## La₂HfN₂S₂ [P6̄m2, No. 187]
DFT-PBE results
remark: doubtful: the gap is so narrow that the bands may be inverted
directionally averaged hole effective mass (harmonic mean): 0.183 m₀

## rock-salt CaSe
PW91 results
directionally averaged hole effective mass (harmonic mean): 0.406 m₀

## cubic BN
PBE+SOC results
directionally averaged hole effective mass (harmonic mean): 0.524 m₀

## WMoO6 [P4mm]
DFT-r2SCAN results
remark: doubtful
directionally averaged hole effective mass (harmonic mean): 1.618 m₀

## Ge₃N₄ [I4̄3d, No. 220]
DFT-PBEsol results
remark: doubtful
directionally averaged hole effective mass (harmonic mean): 1.492 m₀

## yttrium tantalum oxide (Y₃TaO₇) [Cmcm, No. 63], under an applied pressure of 16 GPa
DFT-PBEsol results
directionally averaged hole effective mass (harmonic mean): 1.868 m₀

## Hf2N2O [I4/mmm]
DFT-PBEsol results
remark: doubtful
directionally averaged hole effective mass (harmonic mean): 0.548 m₀

## CdZnS2 [Pm], +1.5% biaxial strain in the (001) plane, other dimensions held
PBE+D3(BJ) results
directionally averaged hole effective mass (harmonic mean): 0.355 m₀

## barium zirconium titanium oxide (Ba₂ZrTiO₆) [P4/mmm, No. 123]
optB88-vdW results
directionally averaged hole effective mass (harmonic mean): 1.242 m₀

## ZnSnO3 [R3c], -0.75% uniaxial strain along [0001]
DFT-PBE results
remark: doubtful
directionally averaged hole effective mass (harmonic mean): 2.587 m₀

## InAl₇P₅As₃ [Cm, No. 8], constrained to the InGa₇P₅As₃ lattice
vdW-DF-C09 results
directionally averaged hole effective mass (harmonic mean): 0.301 m₀

## wurtzite AlSb, -4.5% (0001) biaxial strain, out-of-plane dimension fixed
DFT-PBEsol results
directionally averaged hole effective mass (harmonic mean): 0.244 m₀
strain energy E_s: 54.43 meV/atom
average in-plane normal stress (+ tensile, − compressive): -7.194 GPa
experimental value: unstrained AlSb (F-43m): hole mass = 0.4 m_e